Calculated properties

When Pt₂CuAl₆ (P-3m1, no. 164) is calculated with PET-MAD-S 1.6 (machine-learned potential), the Hill-averaged shear modulus GH is 43.12 GPa, the modulus of elasticity (Hill average) is 114.9 GPa, the C11 is 169.1 GPa, the C12 is 86.89 GPa, the C13 is 82.02 GPa and the C33 is 187.7 GPa.
We ran MACE-MPA-0 (machine-learned potential) on a neutral H interstitial (Hᵢ) in Li₅SbO₅ (C2/m, no. 12) (44-atom cell, from the pure elements) and found that its energy of formation is 0.6 eV.
When Al substituting for Ni (site 4 of 4) in Fe2PtNi9 (Cmmm) (11.1% Al) is calculated with DFT-PBEsol, the lattice constant a is 5.017 Å, the lattice constant b is 14.99 Å, the c-axis lattice parameter is 3.563 Å, the ⟨dNN⟩ (dopant site, 12-fold coordination) is 2.508 Å and the volume change per atom is 1.764 %.
We ran PET-OMat-S (machine-learned potential) on ZnSnAsP (Cc) and found that its formation energy from the elements is -0.2 eV/atom.
When the (11-20) surface plane of ordered Cd₀.₅Zn₀.₅S (R3m, no. 160) (6.0 Å film) is calculated with HSE03, the theoretical min. direct gap is 2.833 eV.
When dysprosium orthoniobate (P2/c, no. 13) is calculated with DFT-PBEsol, the mean bond length at the Nb site for 6-fold coordination is 2.022 Å.
When the (11-20) surface plane of ordered ZnS₀.₇₅Te₀.₂₅ (P3m1, no. 156) (7.8 Å film) is calculated with DFT (r2SCAN), the ionization potential (IP) is 5.7 eV.
When ordered Ge₀.₁₈₇₅Si₀.₈₁₂₅ (Pm, no. 6) is calculated with DFT-PBE, the lattice constant a is 6.765 Å, the lattice constant b is 3.909 Å and the c-axis lattice parameter is 12.95 Å.